DFT results

NiSi in Pnma, W migration by the vacancy mechanism, on Ni's site, paired with a vacancy of Ni, axes b < a < c by DFT-r2SCAN (remark: this method missed its lab check) -> E<sub>a</sub> for diffusion at constant c<sub>v</sub> 2.11 eV
CH<sub>3</sub>CH<sub>2</sub>CH<sub>3</sub>* → CH<sub>3</sub>CHCH<sub>3</sub>* + H* on Co/Si-terminated CoSi(100) by RPBE//rev-vdW-DF2 (remark: not checked against measurements) -> ΔE<sub>rxn</sub> (species adsorbed separately) 0.54 eV
the gas-phase dissociation CF3SH → CF2SH + F, parent molecule: trifluoromethanethiol by ωB97M-V//ωB97X-D3(BJ) (remark: not checked against measurements) -> bond dissociation energy at 0 K 5.22 eV
rearranged form of amorphous Si3N4 with F and NH, after replacing 2.6 N per nm² by 3 F each, 1.16 nm² cell by RPBE//r²SCAN+rVV10 (remark: a rebuilt layer, which a real surface needn't reach; one patch of a glass that a learned potential made) -> change in the vacuum level from the unmodified surface, with potentials aligned deep in the slab 0.41 eV
breakup of surface-bound CH<sub>3</sub>CH<sub>2</sub>CH<sub>2</sub>C into an adsorbed CH<sub>3</sub>CH<sub>2</sub>CHC fragment and one hydrogen adatom on the scandium/silicon-terminated (010) face of ScSi (c the shortest axis, b the longest) by rev-vdW-DF2 (remark: this method missed its lab check; the program warned about an electronic state) -> activation barrier relative to the adsorbed reactant 0.73 eV
electron-induced heterolytic cleavage Si<sub>2</sub>H<sub>6</sub> → Si<sub>2</sub>H<sub>5</sub>⁺ + H⁻ in the gas phase by PBE0-D3(BJ)//ωB97X-D3(BJ) (remark: not checked against measurements) -> thermochemical onset at 0 K 10.73 eV
the gas-phase protolysis BBr3 + CH3OH → BBr2OCH3 + HBr by ωB97M-V//ωB97X-D3(BJ) -> heat of reaction ΔH at 298 K -83.9 kJ/mol, reaction Gibbs free energy (T = 100 °C, p = 1 bar) -80.9 kJ/mol, reaction Gibbs free energy (T = 200 °C, p = 1 bar) -80.0 kJ/mol, reaction Gibbs free energy (T = 300 °C, p = 1 bar) -79.3 kJ/mol, reaction Gibbs free energy (T = 400 °C, p = 1 bar) -78.5 kJ/mol
IGZO in P2/m, Tc substituting for Ga, row-ordered Ga/Zn, charge state +2, S = 1, approximately Cs symmetry by DD-PBE0 on HSE06 geometries -> N↑ − N↓ summed over all Ga atoms 0.01 electrons, N↑ − N↓ summed over all In atoms 0.01 electrons, N↑ − N↓ summed over all O atoms 0.49 electrons, N↑ − N↓ summed over all Tc atoms 1.49 electrons, N↑ − N↓ summed over all Zn atoms 0.01 electrons